## Ba2 Ir1 Rh1 (space group Amm2), Mössbauer signal from 193Ir nuclei
DFT-r2SCAN results
Ir quadrupole splitting: -0.29 mm/s
iridium electric field gradient (Vzz): -1.86 ×10²¹ V/m²
iridium electric field gradient (EFG) asymmetry parameter: 0.23